{"formula": "MgPb₃Sn₂S₆ (magnesium lead tin sulfide)", "sg": "P3m1", "xc": "r2SCAN meta-GGA", "computed minimum direct energy gap [eV]": 0.381}
{"formula": "Ba-Ag-Cu compound BaAgCu₂", "sg": "R3̄m", "xc": "r2SCAN meta-GGA", "volume per atom [A^3/atom]": 23.5}
{"formula": "vacancy-ordered double perovskite Rb₂SeBr₆", "sg": "Fm3̄m", "xc": "PBEsol+D3", "CBM effective mass [m_0]": 0.42}
{"formula": "Sn4GeSi3", "sg": "Amm2", "xc": "DFT (PBEsol)", "volume per atom [A^3/atom]": 27.2}
{"formula": "Sn6CuTe2", "sg": "P-62m", "xc": "r2SCAN meta-GGA", "formation enthalpy [eV per atom]": 0.16}
{"formula": "Sc₂YS (scandium yttrium sulfide)", "sg": "R3̄m", "xc": "r2SCAN meta-GGA", "C13 [GPa]": 31.22, "C33 [GPa]": 135.3, "C44 [GPa]": 17.35, "ν_H": 0.307, "longitudinal sound speed in the polycrystalline material [km/s]": 5.153, "transverse elastic wave velocity in the polycrystal [km/s]": 2.719}
{"formula": "AuBe5-type UNi₅", "case": "+4.5% isotropic strain within the (111) plane", "xc": "DFT (PBEsol)", "volume per atom [A^3/atom]": 13.0}
{"formula": "Hf2Ti2In2AlGa", "sg": "Pmm2", "xc": "r2SCAN meta-GGA", "formation enthalpy [eV per atom]": -0.36}
{"formula": "Co-Mn compound CoMn₃", "sg": "P4/nmm", "xc": "DFT-LDA", "remark": "doubtful", "largest single-site spin moment (m_max) [μ_B]": 0.000}
{"formula": "AlP2N3", "sg": "P-3m1", "xc": "r²SCAN+D3(BJ)", "density of electronic states g(E) within roughly 0.4 eV on either side of the Fermi level [states/eV per atom]": 0.172}
{"formula": "Pb₅SiO₈", "sg": "P1̄", "xc": "r²SCAN+rVV10", "remark": "doubtful", "hole effective mass m_h* harmonically averaged over directions [m_0]": 1.089}
{"formula": "Pt-Cu-Sn compound PtCuSn₆", "sg": "R3̄", "xc": "r2SCAN meta-GGA", "density of electronic states g(E) within roughly 0.2 eV on either side of the Fermi level [states/eV per atom]": 0.388}